DFT results

formula, space group, method, result
trigonal BaMoAsO6, P-31c, MS1, highest spin moment of any atom 0.801 μ_B
NiZrGeAs, P4/nmm, DFT-PBEsol, volume 15.7 A^3/atom